crystal; symmetry; case; functional; result
Zr3NbAl2C2; P3m1, #156; lattice parameters set to Zr3NbIn2C2 values; MACE-MPA-0 (machine-learned potential); "C44 66.57 GPa; polycrystalline Poisson's ratio ν (Hill average) 0.210; polycrystalline longitudinal sound velocity 6.142 km s⁻¹; transverse acoustic velocity vT in polycrystalline form 3.723 km s⁻¹; Debye temperature from elastic constants 469.5 K"
TiCoCu; I4mm, #107; -; MACE-MPA-0 (machine-learned potential); "C44 82.19 GPa; polycrystalline Poisson's ratio ν (Hill average) 0.331"
Lu4ZrAg5; P4/mmm; on the lattice of Sc4ZrAg5; PET-OMat-S (machine-learned potential); "C44 51.24 GPa; polycrystalline Poisson's ratio ν (Hill average) 0.370; polycrystalline longitudinal sound velocity 3.793 km s⁻¹; transverse acoustic velocity vT in polycrystalline form 1.722 km s⁻¹; Debye temperature from elastic constants 211.8 K"
Ca3Ag2Al; P4/mmm, #123; -; PET-OMat-S (machine-learned potential); "C44 24.46 GPa; polycrystalline Poisson's ratio ν (Hill average) 0.283; polycrystalline longitudinal sound velocity 3.978 km s⁻¹; transverse acoustic velocity vT in polycrystalline form 2.188 km s⁻¹; Debye temperature from elastic constants 245.8 K"
MnCo2PtNi4; P4/mmm, #123; -; MACE-MPA-0 (machine-learned potential); "C44 130.4 GPa; polycrystalline Poisson's ratio ν (Hill average) 0.283; polycrystalline longitudinal sound velocity 5.534 km s⁻¹; transverse acoustic velocity vT in polycrystalline form 3.043 km s⁻¹; Debye temperature from elastic constants 442.4 K"
Ba2AuCuAs2; P-6m2, #187; -; PET-OMat-S (machine-learned potential); "C44 25.78 GPa; polycrystalline Poisson's ratio ν (Hill average) 0.267; polycrystalline longitudinal sound velocity 3.591 km s⁻¹; transverse acoustic velocity vT in polycrystalline form 2.025 km s⁻¹; Debye temperature from elastic constants 223.1 K"
V3WTi2C6; P-3m1, #164; -; PET-OMAD-S (machine-learned potential); "C44 189.2 GPa; polycrystalline Poisson's ratio ν (Hill average) 0.251; polycrystalline longitudinal sound velocity 8.052 km s⁻¹; transverse acoustic velocity vT in polycrystalline form 4.640 km s⁻¹; Debye temperature from elastic constants 728.0 K"
SrFe2O6; P63/mcm; on the lattice of SrRu2O6; r2SCAN; "C44 28.99 GPa; largest atomic spin magnetic moment 2.699 μ_B; polycrystalline Poisson's ratio ν (Hill average) 0.243; polycrystalline longitudinal sound velocity 5.441 km s⁻¹; transverse acoustic velocity vT in polycrystalline form 3.168 km s⁻¹; Debye temperature from elastic constants 437.0 K"
neptunium tetrabromide; I41/amd, #141; -; SevenNet-0 (machine-learned potential); "C44 4.03 GPa; polycrystalline Poisson's ratio ν (Hill average) 0.312; polycrystalline longitudinal sound velocity 2.319 km s⁻¹; transverse acoustic velocity vT in polycrystalline form 1.212 km s⁻¹; Debye temperature from elastic constants 126.4 K"
Ba5Bi2O2; P4/mmm, #123; -; PBEsol; "C44 15.95 GPa; polycrystalline Poisson's ratio ν (Hill average) 0.326"
Sc2V3Rh; R-3m; -; SevenNet-0 (machine-learned potential); "C44 29.28 GPa; polycrystalline Poisson's ratio ν (Hill average) 0.400; polycrystalline longitudinal sound velocity 5.458 km s⁻¹; transverse acoustic velocity vT in polycrystalline form 2.227 km s⁻¹; Debye temperature from elastic constants 291.7 K"
RuPdAs; F-43m; -; PBEsol; "C44 62.31 GPa; polycrystalline Poisson's ratio ν (Hill average) 0.329; polycrystalline longitudinal sound velocity 5.512 km s⁻¹; transverse acoustic velocity vT in polycrystalline form 2.782 km s⁻¹; Debye temperature from elastic constants 372.1 K"
MgAl2P2; P63/mmc, #194; lattice parameters set to MgIn2P2 values; PET-OMAD-S (machine-learned potential); "C44 16.21 GPa; polycrystalline Poisson's ratio ν (Hill average) 0.227; polycrystalline longitudinal sound velocity 5.913 km s⁻¹; transverse acoustic velocity vT in polycrystalline form 3.514 km s⁻¹; Debye temperature from elastic constants 410.6 K"
Ti4Ni3; P6/mmm, #191; -; MACE-MPA-0 (machine-learned potential); "C44 41.04 GPa; polycrystalline Poisson's ratio ν (Hill average) 0.333; polycrystalline longitudinal sound velocity 5.942 km s⁻¹; transverse acoustic velocity vT in polycrystalline form 2.973 km s⁻¹; Debye temperature from elastic constants 413.9 K"
Cs3In3As2; R-3m, #166; -; MACE-MPA-0 (machine-learned potential); "C44 8.88 GPa; polycrystalline Poisson's ratio ν (Hill average) 0.254; polycrystalline longitudinal sound velocity 2.269 km s⁻¹; transverse acoustic velocity vT in polycrystalline form 1.304 km s⁻¹; Debye temperature from elastic constants 128.0 K"
LiScHf2O6; R3; -; SevenNet-0+D3(BJ) (machine-learned potential); "C44 80.26 GPa; polycrystalline Poisson's ratio ν (Hill average) 0.273; polycrystalline longitudinal sound velocity 5.717 km s⁻¹; transverse acoustic velocity vT in polycrystalline form 3.197 km s⁻¹; Debye temperature from elastic constants 466.4 K"